1. SrLaPt2Zn2 (space group P-3m1, No. 164): r2SCAN meta-GGA resistivity–mean free path product along the worst axis 18.5 ×10⁻¹⁶ Ω m²
2. YScGa6 (space group P4/mmm, No. 123): r2SCAN meta-GGA avg. Im ε_inter for λ from 800 to 2500 nm 30
3. Mg3V4(PO4)6 (space group P-1, No. 2): HSE06 hybrid DFT calculated bandgap energy 3.3 eV
4. TiMo2Se2S4 (space group P3m1): r2SCAN+rVV10 shortest Mo–S bond length 2.42 Å, shortest Ti–Se bond length 2.51 Å
5. NpMoO4(OH)2 (space group P-1, No. 2): HSE06 hybrid DFT calculated minimum vertical gap between the valence and conduction bands 2.00 eV
6. La2Pd6AlB (space group R-3m, No. 166): r2SCAN meta-GGA average volume per atom 18 Å³/atom
7. Y2C (space group P-3m1, No. 164): r2SCAN+rVV10 DOS(EF) 0.59 per eV per atom
8. Li3Mn2NpSe6 (space group C2/m, No. 12): r2SCAN meta-GGA DOS(EF) 0.41 per eV per atom
9. Ti2NbIn2 (space group C2/m, No. 12): r2SCAN meta-GGA (remark: With all its spins parallel, the crystal lies 6.4 meV per spin above this order in r2SCAN, which is far less than in the model. So its spins don't follow the model, and none of these values can be relied on) mean local plus induced spin moment per Ti atom 0.62 μ_B
10. CeCr(BO3)2 (space group R-3, No. 148): HSE06 hybrid DFT calculated minimum vertical gap between the valence and conduction bands 3.68 eV
11. Mg2HfZr9 (space group P4/mmm, No. 123): r2SCAN meta-GGA width of the photon-energy range with hyperbolic dispersion 0.00 eV, avg. Im ε_inter for λ from 800 to 2500 nm 58
12. La3GaO (space group Pm-3m, No. 221): r2SCAN+rVV10 imaginary part of the interband dielectric function at 3 eV 6.6, imaginary part of the interband dielectric function at 5 eV 7.5